Simulation summary

Ca4Bi2Sb (I-42d) by r2SCAN+rVV10 → electrons per atom (filled shells, Sb 5p) 4.8, band centre from the Fermi level (filled shells, Sb 5p) -1.40 eV